Simulation summary

[DFT-r2SCAN] Ta₃W₈N₁₈ (Amm2, #38): bulk modulus K = 286 GPa